Simulation summary

Crystal, Symmetry, Theory, Result
TaCrCo, Imma, r2SCAN, occupation n_5d per Ta atom 4.0; occupied Ta 5d band center relative to the Fermi level -2.44 eV; occupation n_3d per Cr atom 5.2; occupied Cr 3d band center relative to the Fermi level -2.19 eV; occupation n_3d per Co atom 7.7; occupied Co 3d band center relative to the Fermi level -2.55 eV
MoSeI, F-43m, r2SCAN, occupation n_4d per Mo atom 5.2; VBM-referenced center of mass of the occupied Mo 4d partial DOS -2.28 eV; occupation n_4p per Se atom 4.2; VBM-referenced center of mass of the occupied Se 4p partial DOS -3.43 eV; occupation n_5p per I atom 5.2; VBM-referenced center of mass of the occupied I 5p partial DOS -3.12 eV
Y2NiIrIn4, Amm2, r2SCAN, occupation n_4d per Y atom 2.0; occupied Y 4d band center relative to the Fermi level -2.36 eV; occupation n_3d per Ni atom 8.9; occupied Ni 3d band center relative to the Fermi level -1.67 eV; occupation n_5d per Ir atom 8.1; occupied Ir 5d band center relative to the Fermi level -2.43 eV
CrMnAs2, P-3m1, r2SCAN, occupation n_3d per Cr atom 4.9; occupied Cr 3d band center relative to the Fermi level -2.29 eV; occupation n_3d per Mn atom 5.5; occupied Mn 3d band center relative to the Fermi level -3.54 eV; occupation n_4s per As atom 1.7; occupied As 4s band center relative to the Fermi level -11.41 eV
C19H13ClN2O2, P-1, r2SCAN+rVV10, occupation n_2p per C atom 2.7; VBM-referenced center of mass of the occupied C 2p partial DOS -5.50 eV; occupation n_1s per H atom 0.7; VBM-referenced center of mass of the occupied H 1s partial DOS -6.27 eV; occupation n_2p per O atom 4.5; VBM-referenced center of mass of the occupied O 2p partial DOS -4.72 eV
Fe3NiAs8, P2/m, r2SCAN, occupation n_4p per As atom 3.4; occupied As 4p band center relative to the Fermi level -3.70 eV
Y5Ru3Ga2, I213, r2SCAN, occupation n_4p per Ga atom 2.2; occupied Ga 4p band center relative to the Fermi level -2.48 eV
SrCuScTeSe2, Cmcm, r2SCAN+rVV10, occupation n_3d per Cu atom 9.8; VBM-referenced center of mass of the occupied Cu 3d partial DOS -2.62 eV; occupation n_3d per Sc atom 1.7; occupation n_5s per Te atom 1.8; VBM-referenced center of mass of the occupied Te 5s partial DOS -11.61 eV; occupation n_5p per Te atom 4.9
Zr4AgIn5, P4/mmm, r2SCAN, occupation n_4d per Zr atom 3.1; occupied Zr 4d band center relative to the Fermi level -1.63 eV; occupation n_4d per Ag atom 9.8; occupied Ag 4d band center relative to the Fermi level -5.54 eV; occupation n_5s per In atom 1.1; occupied In 5s band center relative to the Fermi level -6.22 eV
TiNb2Sn, P4/mmm, r2SCAN, occupation n_3d per Ti atom 2.9; occupied Ti 3d band center relative to the Fermi level -1.51 eV; occupation n_4d per Nb atom 4.4; occupied Nb 4d band center relative to the Fermi level -1.90 eV; occupation n_5s per Sn atom 1.2; occupied Sn 5s band center relative to the Fermi level -8.54 eV
double perovskite Ba2CaIrO6, -, r2SCAN, occupation n_5p per Ba atom 5.9; VBM-referenced center of mass of the occupied Ba 5p partial DOS -11.48 eV; occupation n_5d per Ir atom 6.0; VBM-referenced center of mass of the occupied Ir 5d partial DOS -5.13 eV; occupation n_2p per O atom 5.1; VBM-referenced center of mass of the occupied O 2p partial DOS -2.64 eV
Ni(N2H5)2(SO4)2, P-1, r2SCAN+U+rVV10, occupation n_3p per S atom 1.2; VBM-referenced center of mass of the occupied S 3p partial DOS -6.38 eV; occupation n_2p per O atom 4.9; VBM-referenced center of mass of the occupied O 2p partial DOS -3.18 eV
Cs3Ge2I7, I4/mmm, r2SCAN+rVV10, occupation n_5p per Cs atom 6.0; VBM-referenced center of mass of the occupied Cs 5p partial DOS -8.45 eV; occupation n_4s per Ge atom 1.9; VBM-referenced center of mass of the occupied Ge 4s partial DOS -7.21 eV; occupation n_4p per Ge atom 1.9; occupation n_5p per I atom 5.4
Fe3Pd12Al, P4/mmm, r2SCAN, occupation n_3d per Fe atom 6.3; occupied Fe 3d band center relative to the Fermi level -4.07 eV; occupation n_4d per Pd atom 9.3; occupied Pd 4d band center relative to the Fermi level -2.94 eV; occupation n_3p per Al atom 2.0; occupied Al 3p band center relative to the Fermi level -3.94 eV
Ca2AuSi, P21/m, r2SCAN, occupation n_5d per Au atom 9.7; occupied Au 5d band center relative to the Fermi level -5.03 eV; occupation n_3p per Si atom 4.0; occupied Si 3p band center relative to the Fermi level -1.97 eV
DyNi2P2, I4/mmm, r2SCAN, occupation n_5d per Dy atom 2.4; occupied Dy 5d band center relative to the Fermi level -3.88 eV; occupation n_3d per Ni atom 8.9; occupied Ni 3d band center relative to the Fermi level -2.55 eV; occupation n_3p per P atom 3.7; occupied P 3p band center relative to the Fermi level -5.38 eV
Sr2Zn4Sn3Bi, P-4m2, r2SCAN, occupation n_3d per Zn atom 10; occupied Zn 3d band center relative to the Fermi level -7.83 eV; occupation n_5s per Sn atom 1.7; occupied Sn 5s band center relative to the Fermi level -7.61 eV; occupation n_5p per Sn atom 3.9; occupied Sn 5p band center relative to the Fermi level -2.70 eV
Sr2Al2GeO7, P21, r2SCAN, occupation n_3p per Al atom 0.7; VBM-referenced center of mass of the occupied Al 3p partial DOS -2.98 eV; occupation n_4s per Ge atom 0.5; VBM-referenced center of mass of the occupied Ge 4s partial DOS -7.11 eV; occupation n_4p per Ge atom 1.0; VBM-referenced center of mass of the occupied Ge 4p partial DOS -4.09 eV
Mg8RhPd2, Immm, r2SCAN, occupation n_4d per Rh atom 9.0; occupied Rh 4d band center relative to the Fermi level -1.99 eV; occupation n_4d per Pd atom 9.7; occupied Pd 4d band center relative to the Fermi level -3.27 eV
K2LiCdCl5, Cmc21, r2SCAN+rVV10, occupation n_3p per K atom 6.0; VBM-referenced center of mass of the occupied K 3p partial DOS -10.99 eV; occupation n_4d per Cd atom 10; VBM-referenced center of mass of the occupied Cd 4d partial DOS -6.48 eV; occupation n_3p per Cl atom 5.7; VBM-referenced center of mass of the occupied Cl 3p partial DOS -1.07 eV
TlCuHfSeS2, Cmcm, r2SCAN, occupation n_4p per Se atom 4.7; VBM-referenced center of mass of the occupied Se 4p partial DOS -3.48 eV; occupation n_3p per S atom 4.7; VBM-referenced center of mass of the occupied S 3p partial DOS -3.58 eV
Mg2NCl, R-3m, r2SCAN, occupation n_2p per N atom 5.1; VBM-referenced center of mass of the occupied N 2p partial DOS -1.53 eV; occupation n_3p per Cl atom 5.7; VBM-referenced center of mass of the occupied Cl 3p partial DOS -4.66 eV
KCu2InF8, I422, r2SCAN+U, occupation n_3p per K atom 6.0; VBM-referenced center of mass of the occupied K 3p partial DOS -9.09 eV; occupation n_3d per Cu atom 9.1; VBM-referenced center of mass of the occupied Cu 3d partial DOS -2.22 eV; occupation n_5s per In atom 0.4; VBM-referenced center of mass of the occupied In 5s partial DOS -4.97 eV
Mn4Rh8Ga3Ge, R-3m, r2SCAN, occupation n_3d per Mn atom 5.5; occupied Mn 3d band center relative to the Fermi level -2.58 eV; occupation n_4d per Rh atom 8.4; occupied Rh 4d band center relative to the Fermi level -2.62 eV; occupation n_4s per Ga atom 1.2; occupied Ga 4s band center relative to the Fermi level -7.22 eV
Y5Pt2In, I4/mcm, r2SCAN, occupation n_5p per In atom 2.8; occupied In 5p band center relative to the Fermi level -1.51 eV
Ru5PtGa6, Immm, r2SCAN, occupation n_4d per Ru atom 7.5; occupied Ru 4d band center relative to the Fermi level -2.02 eV; occupation n_5d per Pt atom 8.9; occupied Pt 5d band center relative to the Fermi level -3.82 eV; occupation n_4s per Ga atom 0.9; occupied Ga 4s band center relative to the Fermi level -7.58 eV
Ti6AuGa5, Immm, r2SCAN, occupation n_4p per Ga atom 2.5; occupied Ga 4p band center relative to the Fermi level -3.22 eV
Pd5TeSe8, Cm, r2SCAN, occupation n_4d per Pd atom 8.9; occupied Pd 4d band center relative to the Fermi level -3.64 eV; occupation n_5s per Te atom 1.9; occupied Te 5s band center relative to the Fermi level -11.01 eV; occupation n_5p per Te atom 3.9; occupied Te 5p band center relative to the Fermi level -2.53 eV
LaZn2Al2, I4/mmm, r2SCAN, occupation n_5d per La atom 2.6; occupied La 5d band center relative to the Fermi level -2.02 eV; occupation n_4f per La atom 0.1; occupied La 4f band center relative to the Fermi level -1.62 eV; occupation n_3d per Zn atom 9.9; occupied Zn 3d band center relative to the Fermi level -7.52 eV
C24H24N4O4Si, P-1, r2SCAN+rVV10, occupation n_2p per C atom 2.7; VBM-referenced center of mass of the occupied C 2p partial DOS -4.62 eV; occupation n_2p per O atom 4.6; VBM-referenced center of mass of the occupied O 2p partial DOS -4.38 eV
RbKGeBr4, I4mm, r2SCAN+rVV10, occupation n_4p per Rb atom 6.0; VBM-referenced center of mass of the occupied Rb 4p partial DOS -11.19 eV; occupation n_3p per K atom 6.0; VBM-referenced center of mass of the occupied K 3p partial DOS -14.19 eV; occupation n_4s per Ge atom 1.9; VBM-referenced center of mass of the occupied Ge 4s partial DOS -7.09 eV
LiGaS2, Pna21, r2SCAN, occupation n_4s per Ga atom 0.9; VBM-referenced center of mass of the occupied Ga 4s partial DOS -7.05 eV; occupation n_4p per Ga atom 1.7; occupation n_3p per S atom 4.8; VBM-referenced center of mass of the occupied S 3p partial DOS -1.75 eV